Compound & Space group & Case & Functional & Result & lab value \\
\hline
A7 Sb & - & -2% biaxial strain in the (0001) plane & GGA-PBEsol & ρ_ph(300 K) in the ab plane 40.45 μΩ-cm; phonon resistivity ρ_ph parallel to c at T = 300 K 39.41 μΩ-cm; electron-phonon coupling constant λ 0.310; electron mean free path (EMFP) at 300 K 14.60 nm & unstrained Sb (R-3m): resistivity = 38.6 μΩ cm (in the basal plane, 298 K), resistivity = 42.47 μΩ cm (single crystal, along c, 348 K, current 7 deg from trigonal axis, approximate absolute value) \\
WMoSi4 & Cmmm, orthorhombic & - & PET-MAD-S 1.6 (machine-learned potential) & isotropic shear modulus μ (Hill approximation) 176.3 GPa; VRH Young's modulus 407.5 GPa; Voigt-Reuss-Hill Poisson ratio ν_VRH 0.156; polycrystalline longitudinal elastic wave velocity v_l 7.277 km/s; speed of sound (shear waves, polycrystal) 4.647 km/s; θ_D from elastic constants 641.8 K & - \\
OsAl2 & I4/mmm, tetragonal & - & GGA-PBEsol & isotropic shear modulus μ (Hill approximation) 150.5 GPa; VRH Young's modulus 361.1 GPa; C11 345.3 GPa; C12 134.5 GPa; C13 122.6 GPa & - \\
hexagonal NbB2 & - & - & GGA-PBEsol & K_0 302 GPa & - \\